Within PET-OMat-S (machine-learned potential), Al2Ga2N3Sb [Cmm2, no. 35] (remark: without LO-TO splitting) is found to have a highest zone-center phonon of 523 cm-1.
RbNaIn2Br4 [P2/m] was studied in HSE06 (remark: without LO-TO splitting), where its highest zone-center phonon equals 113 cm-1.
Within PET-OMAD-S (machine-learned potential), ordered Ga0.625Al0.375P [R3m, no. 160] (remark: without LO-TO splitting) is found to have a highest zone-center phonon of 453 cm-1.
AlLaF6 [Fm-3m, no. 225] was studied in r2SCAN+D3(BJ) (remark: without LO-TO splitting), where its highest zone-center phonon equals 639 cm-1.
Within PET-OMAD-S (machine-learned potential), CaIn2As2 [R-3m] (remark: without LO-TO splitting) is found to have a highest zone-center phonon of 204 cm-1.
Within PET-OMAD-S (machine-learned potential), SrAsH [P2_1/m, no. 11] (biaxially strained by -1.6% in the (010) plane) (remark: without LO-TO splitting) is found to have a highest zone-center phonon of 1873 cm-1.
Within r2SCAN, Al2SSe2 [Cc, no. 9] (biaxially strained by -1% in the (010) plane) (remark: without LO-TO splitting) is found to have a highest zone-center phonon of 493 cm-1.
AlIn3P3Sb [Cm, no. 8] was studied in HSE06 (remark: without LO-TO splitting), where its highest zone-center phonon equals 402 cm-1.
Within r2SCAN+D3(BJ)-ATM, KRbH2F4 [I422] (at 2 GPa) (remark: without LO-TO splitting) is found to have a highest zone-center phonon of 1424 cm-1.
In4NPAs2 [R3m, no. 160] (ε_[1-100] = -1%, uniaxial) was studied in r2SCAN (remark: without LO-TO splitting), where its highest zone-center phonon equals 504 cm-1.
MgNiO2 [P4/mmm] was studied in MACE-MPA-0 (machine-learned potential) (remark: without LO-TO splitting), where its highest zone-center phonon equals 440 cm-1.
Ir2ZrCa [P4/mmm, no. 123] was studied in PBEsol (remark: without LO-TO splitting), where its highest zone-center phonon equals 257 cm-1.